{"formula": "Sc3AlO6", "sg": "Cm", "case": "constrained to the Ga3AlO6 lattice", "xc": "DFT (PBEsol)", "theoretical band gap [eV]": 2.14}
{"formula": "PbGe3O8", "sg": "Cmmm", "case": "constrained to the PbSn3O8 lattice", "xc": "DFT (PBEsol)", "theoretical band gap [eV]": 0.00}
{"formula": "Ca4PSbO", "sg": "I4mm", "xc": "HSE06@PBE", "theoretical band gap [eV]": 2.01}
{"formula": "Al3GaSb2As2", "sg": "Fmm2", "case": "+1.6% biaxial strain in the (001) plane, other dimensions held", "xc": "DFT (PBE)", "theoretical band gap [eV]": 0.40}
{"formula": "Ga2SeS", "sg": "P21/m", "xc": "GW (G0W0 from PBE)", "theoretical band gap [eV]": 1.82}
{"formula": "3C-gallium monophosphide", "xc": "HSE06 hybrid DFT", "theoretical band gap [eV]": 2.29, "experimental value": "band gap = 2.26 eV (approximate)"}
{"formula": "Sr3HfZr2O9", "sg": "Cmmm", "xc": "HSE06@PBE", "theoretical band gap [eV]": 5.34}
{"formula": "HfSSe", "sg": "P21/m", "xc": "optB88-vdW", "theoretical band gap [eV]": 0.80}
{"formula": "Al4P2AsSb", "sg": "Pmm2", "case": "at 2 GPa", "xc": "DFT (PBEsol)", "theoretical band gap [eV]": 0.40}
{"formula": "Li4OS", "sg": "P-43m", "xc": "PBE0@PBE", "theoretical band gap [eV]": 4.50}
{"formula": "LaLuSe3", "sg": "P21/m", "xc": "revPBE", "theoretical band gap [eV]": 1.52}
{"formula": "monoclinic caesium dihydrogen phosphate", "sg": "P21/m", "case": "-1.5% biaxial strain parallel to (001)", "xc": "revPBE+D3(BJ)", "theoretical band gap [eV]": 5.49}